Calculated properties

When tetragonal AlAg7 (space group I4/mmm) is calculated with EV93, the density of states within about 0.2 eV of the Fermi energy is 0.272 states/eV per atom. We ran r2SCAN on a tetragonal Sn2GaZr5(101) slab (space group I4/mcm) (t_film = 12.2 Å) and found that its density of states within about 0.2 eV of the Fermi energy is 0.907 states/eV per atom. When a (100) thin film of AlAu6Pd2 (roughly 14 angstroms thick, using the ordered phase's crystallographic axes, outermost gold atoms replaced by platinum) is calculated with HISS+SOC, the density of states within about 0.2 eV of the Fermi energy is 0.284 states/eV per atom. When a (001) thin film of Au2Ba3Ge4 (thickness ≈ 9 Å, indices referred to the ordered cell) is calculated with HSE06, the density of states within about 0.2 eV of the Fermi energy is 0.533 states/eV per atom. We ran PBEsol on a (11-20) thin film of AlCu2Ba (roughly 13 angstroms thick, using the ordered phase's crystallographic axes, outermost barium atoms replaced by lanthanum) and found that its density of states within about 0.2 eV of the Fermi energy is 0.727 states/eV per atom. We ran OFR2 on a hexagonal NiCoRu2(11-20) slab (space group P-6m2) (t_film = 7.8 Å) and found that its density of states within about 0.2 eV of the Fermi energy is 1.322 states/eV per atom, its near-E_F spin polarization is -10.29 % and its largest atomic spin magnetic moment is 1.710 μB. We ran HSE06 on a tetragonal Ga2ZnTi5(100) slab (space group I4/mmm) (t_film = 6.0 Å) and found that its density of states within about 0.2 eV of the Fermi energy is 0.624 states/eV per atom. We ran r2SCAN+SOC on the (0001) surface of Pt8Ag (space group P-31m) (6.8 Å film) and found that its density of states within about 0.2 eV of the Fermi energy is 1.512 states/eV per atom.